GaMnLa₃S₇ in P6₃, hexagonal / r2SCAN and HSE06 / strongest infrared line: 195 cm-1 / strongest infrared line's intensity: 908 km/mol / total infrared intensity: 5991 km/mol / highest polar longitudinal frequency: 393 cm-1
Ti₂MnGeO₆ in R3, rhombohedral / r2SCAN+U and HSE06 / strongest infrared line: 284 cm-1 / strongest infrared line's intensity: 5286 km/mol / total infrared intensity: 14468 km/mol / highest polar longitudinal frequency: 736 cm-1
PbRbPS₄ in P2₁2₁2₁, orthorhombic / r2SCAN+rVV10 and r2SCAN / strongest infrared line: 544 cm-1 / strongest infrared line's intensity: 432 km/mol / total infrared intensity: 2142 km/mol / highest polar longitudinal frequency: 587 cm-1
NiMgLa₂O₆ in R3̄, rhombohedral / r2SCAN+U / strongest infrared line: 627 cm-1 / strongest infrared line's intensity: 1681 km/mol / total infrared intensity: 7716 km/mol / highest polar longitudinal frequency: 699 cm-1
MgTe in F-43m / r2SCAN+rVV10 and r2SCAN / strongest infrared line: 242 cm-1 / strongest infrared line's intensity: 520 km/mol / total infrared intensity: 520 km/mol / highest polar longitudinal frequency: 292 cm-1; vs experimental value: MgTe (phase not stated): zone-centre LO phonon = 292 cm⁻¹ (300 K, Raman spectroscopy)
Li2SrTa2O7 in Cmcm / r²SCAN / strongest infrared line: 583 cm-1 / strongest infrared line's intensity: 2054 km/mol / total infrared intensity: 16031 km/mol / highest polar longitudinal frequency: 921 cm-1
In₆S₇ in P2₁/m, monoclinic / r²SCAN / strongest infrared line: 185 cm-1 / strongest infrared line's intensity: 1242 km/mol / total infrared intensity: 6649 km/mol / highest polar longitudinal frequency: 317 cm-1
Ba₂TeSe₂ in I4/mmm, tetragonal / r2SCAN+rVV10 and r2SCAN / strongest infrared line: 116 cm-1 / strongest infrared line's intensity: 660 km/mol / total infrared intensity: 1223 km/mol / highest polar longitudinal frequency: 190 cm-1